- Hf2Zr3S7Se3 (space group P3m1), -3% biaxial strain in the (0001) plane: rev-vdW-DF2 unit cell dimension a 3.563 Å, length of lattice vector c 29.97 Å, ρ 5.505 g/cc, ⟨dNN⟩ 2.561 Å, shortest bond length from Se to its first coordination sphere 2.653 Å, longest Se–neighbour distance in the first coordination sphere 2.677 Å
- alpha-Ta2C (space group #164), +1% biaxial strain in the (0001) plane: PBEsol unit cell dimension a 3.129 Å, length of lattice vector c 4.896 Å, ρ 14.96 g/cc, ⟨dNN⟩ 2.189 Å, shortest bond length from Ta to its first coordination sphere 2.189 Å, longest Ta–neighbour distance in the first coordination sphere 2.189 Å [experiment: unstrained Ta2C (P-3m1): density = 15.1 g/cm³ (298 K); unstrained Ta2C (α, hexagonal, P-3m1): a = 3.091 Å]